Computed values

[r2SCAN] HfZrO4 [Pc, no. 7], vacant zirconium site paired with interstitial hydrogen, polar orthorhombic phase, Hf and Zr in alternate (001) planes, charge -1, C1 symmetry, local vibrational mode: the highest of 3, mainly a stretch of O-H (remark: the neighbours' giving way would lower it by roughly 1%): anharmonic fundamental wavenumber without mode coupling = 3336 1/cm, anharmonic wavenumber of the first overtone = 6464 1/cm, anharmonic fundamental frequency with H replaced by D = 2468 1/cm, ν(H)/ν(D) (anharmonic) = 1.352, relative anharmonic shift from the harmonic wavenumber = -5.5 %